DFT results

compound & space group & method & remark & formation energy referenced to the P63/mmc phases of AgF and KF [meV per atom] \\
\hline
K3Ag5F8 & Amm2 & DFT-HSE06 & doubtful: the cell and its end members may not have kept one structure & 20.31 \\